Compound & Theory & Remark & Δ$_r$E for separately adsorbed species [eV] \\
\hline
CH$_2$NH$_2$(ads) → CHNH$_2$(ads) + H(ads) on Al-terminated γ-TiAl(110) & rev-vdW-DF2 & not checked against measurements & -0.16 \\